Calculated properties

thermal ALD of Cu on Cu(111) from Cu(hfac)(cod), then NH3, then H2, doses: 10 Pa for 2 s then 100 Pa for 10 s then 100 Pa for 10 s, with 5 s purges, cod: 1,5-cyclooctadiene, hfac: hexafluoroacetylacetonate
functional: a mean-field microkinetic model on rev-vdW-DF2 (worse than guessing on published processes)
remark: this model missed its lab check; the precursor already loosens a ligand as it lands; the model has no sink for the precursor's carbon, so any that stays limits growth; no growth of Cu, with solid C favoured; that may be false, as this functional puts deposition too far uphill; a gap in growth may be false, as a full layer can jam in the model
net Cu growth per cycle (200 °C): 0.081 atoms/nm²